Simulation summary

Task: estimate the SevenNet-l3i5 (machine-learned potential) result for the (110) surface of WRh (space group P4/mmm) (11.6 Å film).
Answer: surface energy 2.42 J/m²

Task: estimate the DFT-r2SCAN result for the (10-10) surface of Ge2Si (space group P-3m1) (3.4 Å film, hydrogen-capped).
Answer: electron affinity χ 2.65 eV

Q: What does PET-OMat-S (machine-learned potential) give for monoclinic Ti₆C₃N₂ (space group C2/m, No. 12)?
A: The V/N is 10.9 Å³/atom.

Task: estimate the AM05 result for a neutral vacant oxygen site (site 2 of 4) in monoclinic W₂LuKO₈ (supercell of 24 atoms).
Answer: M_tot per cell 2 μ_B and max. atomic spin moment m_s 1.288 μ_B

Q: What does DFT-HSE06 give for Nd substituting for La in BaLa2O4 (space group Fd-3m) (1 in 8)?
A: The computed HOMO-LUMO energy gap ΔE_HL is 4.433 eV, the M_tot per cell is 3 μ_B and the max. atomic spin moment m_s is 2.898 μ_B.

Q: What does DFT-PBEsol give for the (1 1 0) face of tetragonal CoV₈ (space group I4/mmm, No. 139) (d_slab = 6.2 Å)?
A: The computed E_g is 0.00 eV.

Task: estimate the DFT-r2SCAN result for Ru5Rh3Pt2 (space group P3m1).
Answer: mean density of states in a window of roughly ±0.4 eV centred on E_F 1.140 states/eV per atom

Q: What does DFT-PBEsol give for the (10-10) face of trigonal Co₂Rh₇ (space group P-31m, No. 162) (d_slab = 7.9 Å) (remark: not the ground state)?
A: The mean density of states in a window of roughly ±0.2 eV centred on E_F is 1.645 states/eV per atom, the spin polarization near E_F is 2.09 % and the max. atomic spin moment m_s is 1.895 μ_B.

Q: What does DFT-r2SCAN give for the (10-10) face of trigonal Sn₇In₂ (space group P-31m, No. 162) (d_slab = 4.9 Å) (remark: doubtful: the cells may differ in a second way, such as a distortion that only some of them made, so their differences needn't come from the stated change)?
A: The surface energy is 0.33 J/m².

Q: What does HSE12s give for the (10-10) face of rhombohedral Ru₂Mo₄NbTi (space group R-3m, No. 166) (d_slab = 3.8 Å)?
A: The mean density of states in a window of roughly ±0.2 eV centred on E_F is 0.636 states/eV per atom.

Task: estimate the DFT (LDA) result for the (1 0 1) face of tetragonal Rh₅Ti₄Sc (space group P4/mmm, No. 123) (d_slab = 11.7 Å) (remark: doubtful: it includes the strain energy of another functional's geometry).
Answer: surface energy 2.58 J/m²

Q: What does DFT-HSE06 give for an oxygen atom occupying a nitrogen lattice site (next to 4 Ge) in rhombohedral HfGe₅N₈ (space group R-3m, No. 166) (substitution level 1/16) (remark: doubtful: it includes the strain energy of another functional's geometry)?
A: The energy of substitution is -1.04 eV.

Q: What does DFT-HSE06 give for monoclinic Y₆P₂SbAs₃ (space group Cm, No. 8)?
A: The mean density of states in a window of roughly ±0.4 eV centred on E_F is 0.088 states/eV per atom and the Y₃PSb₂–Y₃PAs₂ mixing energy (P-3m1 endmembers as reference) is 12.12 meV per atom.

Q: What does optB88-vdW give for a neutral C interstitial in SrScPt2In (space group I-4m2) (25-atom cell, from the pure elements) (remark: doubtful: it includes the strain energy of another functional's geometry)?
A: The E_f is 1.72 eV.

Task: estimate the HSEsol result for the (11-20) face of hexagonal Sc₂MgN (space group P6₃/mmc, No. 194) (d_slab = 4.8 Å).
Answer: mean density of states in a window of roughly ±0.2 eV centred on E_F 0.737 states/eV per atom

Q: What does DFT-HSE06 give for a neutral indium-on-phosphorus antisite (site 4 of 6) in monoclinic GaIn₇P₆As₂ (space group Pm, No. 6) (32-atom host supercell, chemical potentials taken from the elemental phases) (remark: doubtful: it includes the strain energy of another functional's geometry)?
A: The E_f is 2.66 eV.